Simulation summary

Crystal  Symmetry  Functional  Remark  Result  lab value
Co6Ge6Lu  P6/mmm  DFT-r2SCAN  -  energy of formation -0.2 eV per atom  -
trigonal F6GeRb2  -  DFT-r2SCAN  -  density 4.23 g/cm³; cohesive energy 4.19 eV/atom  -
NbAlB  Cmcm  DFT-PBE  -  calculated band gap 0.0 eV  -
B6NbV2  P6/mmm  DFT-r2SCAN  -  density 5.81 g/cm³; energy above competing phases 10 meV/atom; cohesive energy 6.64 eV/atom; states at Fermi level 0.37 per eV per atom  -
NiO2  Pnnm  r²SCAN+U  -  density 5.67 g/cm³; states at Fermi level 0.50 per eV per atom  -
O5Pb2W  C2/m  DFT-r2SCAN  -  shear modulus 16 GPa; Young's modulus 42 GPa  -
Ag2RbS4V  Ama2  DFT-HSE06  -  calculated least direct gap 2.00 eV  -
MoP2Ti  Imm2  DFT-PBE  -  energy of formation -0.9 eV per atom  -
Heusler InMgNi2  Fm-3m  DFT-r2SCAN  -  bulk modulus 122 GPa  -
In2O4Sr  Pnma  DFT-r2SCAN  -  net moment 0.0 μB per atom  -
Hf2O6Si  P-1  DFT-r2SCAN  -  volume 11 Å³ per atom  -
N2SnSr  R-3m  DFT-HSE06  -  volume 14 Å³ per atom  -
Cl3KMn  I4/mcm  r²SCAN+U+rVV10  -  energy of formation -1.9 eV per atom  Cl3KMn (phase not stated): formation enthalpy = -223.4 kcal/mol (298 K, solution calorimetry)
Rb2PdBr4  C2/m  DFT-r2SCAN  -  net moment 0.0 μB per atom  -
Ac2MgO6Zr  R-3  DFT-r2SCAN  -  calculated band gap 5.1 eV  -
CsCrBr3  I4/mcm  r²SCAN+U+rVV10  -  density 4.69 g/cm³; states at Fermi level 0.076 per eV per atom  -
tavorite FeHLiO5P  -  spin-polarised G₀W₀@r²SCAN (with PBEsol+U's spin-orbit coupling added)  -  splitting of the conduction edge between the spins by G0W0 from r2SCAN with spin-orbit coupling 0.00 eV; band gap by G0W0 from r2SCAN with spin-orbit coupling 4.12 eV; margin from the conduction edge up to the lowest empty d level by G0W0 from r2SCAN with spin-orbit coupling 0.00 eV  -
ordered Na0.5Li0.5SrAs  Ibam  DFT-r2SCAN  -  density 3.85 g/cm³; energy above competing phases 38 meV/atom; cohesive energy 3.10 eV/atom  -
CNa4O3Te2  P-6m2  DFT-HSE06  -  calculated band gap 1.7 eV  -
Cs2F6Pt  P-3m1  DFT-r2SCAN  -  volume 19 Å³ per atom  -
Cr2H5RbS  Amm2  DFT-r2SCAN  -  energy of formation -0.3 eV per atom  -
Ba2LaNiO5  Ima2  r²SCAN+U  -  calculated least direct gap 1.65 eV  -
wurtz-stannite Ag2CdS4Si  -  DFT-HSE06  -  volume 23 Å³ per atom  -
As2Si4Sr  Cmmm  DFT-r2SCAN  -  volume 22 Å³ per atom  -
AlFeIr2  Fm-3m  DFT-r2SCAN  -  energy of formation -0.6 eV per atom  -
BeSiO3  Aem2  DFT-r2SCAN  -  rise of pressure for each kelvin at fixed volume and 300 K by r2SCAN 0.86 MPa/K  -
AuF3Pb  I4/mmm  DFT-HSE06  -  calculated least direct gap 2.49 eV; density 8.54 g/cm³; energy above competing phases 53 meV/atom  -
AuCu3-type GdSn3  -  DFT-r2SCAN  -  density 8.19 g/cm³; energy above competing phases 46 meV/atom; cohesive energy 3.87 eV/atom; states at Fermi level 0.58 per eV per atom  -
HfRb2Se6U  Fm-3m  r²SCAN+rVV10  -  energy of formation -1.4 eV per atom  -
Hf4Ti2SbAs2  I-4m2  DFT-r2SCAN  the magnetic order is undecided  net moment 0.0 μB per atom  -
Co3LiRh4  Im-3m  DFT-r2SCAN  -  density 9.68 g/cm³; energy above competing phases 7 meV/atom; cohesive energy 4.76 eV/atom; states at Fermi level 0.58 per eV per atom  -
BiLi5S4  R-3m  r²SCAN+D4  -  volume 18 Å³ per atom  -